Computed values

crystal  case  method  total spin population on the Pt atoms [electrons]  total spin population on the Si atoms [electrons]  total spin population on the Te atoms [electrons]
silicon-I  Pt<sub>Si</sub>-Te<sub>Si</sub> complex, charge +1, spin 1/2, about Cs symmetry  DFT-HSE06  0.23  0.76  0.01